Calculated properties

1. amorphous SiO2 with 4.1 OH per nm², reaction C5H10F3OSi* + H* → C5H11F3OSi at a full inhibitor layer of (dimethylamino)dimethyl(3,3,3-trifluoropropyl)silane (bound by SiMe2(C2H4CF3)(NMe2) + H* → SiC5H10F3* + C2H7N; 2.1 per nm²), 1.45 nm² cell: transition-state theory on optB88-vdW//r²SCAN+rVV10 (remark: r2SCAN+rVV10 missed its lab check on layers' densities and losses; one patch of a glass that a learned potential made; the reference surface relaxed to a lower form; the slab has a lower form) Arrhenius activation energy for desorption of the gaseous product at 250 °C 1.09 eV, log10 of the rate coefficient for desorption of the gaseous product in s⁻¹ at 250 °C 7.4
2. aminated m-HfO2(001) with 3.8 bridging NH2/nm² and 3.8 bridging OH/nm², reaction N-H* + HfCl4 → N-HfCl3* + HCl, surface cell area 1.06 nm²: r²SCAN+rVV10 (remark: the slab has a lower form) H–Cl separation at the saddle point for the bond that forms 1.39 Å, Hf–N separation at the saddle point for the bond that forms 2.08 Å, N–H separation at the saddle point for the bond that breaks 1.66 Å, lower limit on the imaginary-mode wavenumber at the TS 196 cm^-1
3. bare TiN(100) surface, TiBr4 adsorbed on a full inhibitor layer of butanethiol (bound by BuSH → C4H9S* + ½ H2; 5.6 per nm²), less one molecule per cell,, 10 Pa gas pressure, 1.78 nm² cell: transition-state theory on optB88-vdW//r²SCAN+rVV10 (remark: not checked against measurements; the reference layer relaxed to a lower form; with estimated vibrations) log₁₀ of the equilibrium fractional surface coverage of the undissociated molecule at 400 °C, reactions excluded -9.2
4. clean W(110) surface, reaction Hf(NMe2)4 → Hf(NMe2)3* + NMe2* (Hf(NMe2)4 = tetrakis(dimethylamido)hafnium) at a full inhibitor layer of (dimethylamino)dimethyl(octyl)silane (bound by SiMe2(nOct)(NMe2) → SiC11H26N* + CH3*; 1.3 per nm²), surface cell area 1.48 nm²: rev-vdW-DF2//r²SCAN+rVV10 (remark: not checked against measurements; an unconfirmed saddle; its electronic state is in doubt; the inhibitors move aside, over an unknown barrier) energy barrier with respect to the adsorbed state 2.09 eV
5. clean Ru(0001) surface, reaction Ru(tmm)(CO)3 → Ru(tmm)(CO)2* + CO* (Ru(tmm)(CO)3 = tricarbonyl(trimethylenemethane)ruthenium) at a full inhibitor layer of 1,2-ethanedithiol (bound by ethanedithiol → C2H5S2* + ½ H2; 3.2 per nm²), less one molecule per cell,, surface cell area 1.57 nm²: r²SCAN+rVV10 (remark: an unconfirmed saddle; other bonds change too) d_short(Ru-C) of the reacting pairs at the TS 2.06 Å, larger reactive Ru-C separation at the transition state 3.36 Å, reacting ruthenium–ruthenium internuclear distance in the activated complex 3.34 Å
6. clean Cu(111) surface, reaction Hf(MeCp)2Me2 → C14H19Hf* + H* (by C-H scission; Hf(MeCp)2Me2 = dimethylbis(methylcyclopentadienyl)hafnium), surface cell area 1.48 nm²: rev-vdW-DF2//r²SCAN+rVV10 (remark: r2SCAN+rVV10 missed its lab check on barriers) energy barrier with respect to the adsorbed state 1.38 eV, apparent activation energy relative to the separated reactants 0.54 eV